{"formula": "gaseous AlH2⁺", "case": "singlet, cation of: aluminium dihydride", "xc": "ωB97X-D3(BJ)", "charge on the Al atom from Hirshfeld population analysis (HPA) [e]": 1.08, "Hirshfeld charge on each H atom [e]": -0.04}
{"formula": "CHOH* → CH* + OH* on the Mo/N-terminated β-Mo2N(001) surface", "xc": "RPBE//rev-vdW-DF2", "remark": "the program warned about an electronic state; the saddle has no imaginary mode on a rigid slab", "activation energy (Ea) relative to the adsorbed reactant state [eV]": 0.18}
{"formula": "4H-SiC", "sg": "P63mc, hexagonal", "case": "vacancy-vacancy pair (v(C)–v(Si)), on the quasi-cubic site of C and the quasi-cubic site of Si, net spin 1 μB at charge -1 and 0 μB at charge -2, in a metastable form at charge -2", "xc": "r2SCAN meta-GGA", "remark": "such energies were too low in their lab check", "vertical luminescence energy for conduction-band electron capture, initial defect charge -1 [eV]": 0.32, "optical ionization energy (vertical) for electron detrapping from charge -2 [eV]": 0.87, "vertical transition energy for radiative hole capture, initial charge state -2 [eV]": 1.74, "vertical valence-band-to-defect transition energy, initial charge -1 [eV]": 2.29}
{"formula": "intralayer interstitial Mo in free-standing monolayer WSe2 (2H phase)", "xc": "r²SCAN+rVV10+SOC", "remark": "such values missed their lab check", "(+2/+1) defect level above the top of the valence band [eV]": -0.61, "(+2/+1) defect level below the bottom of the conduction band [eV]": 2.03, "ε(+2/+1) vs. vacuum [eV]": -5.70}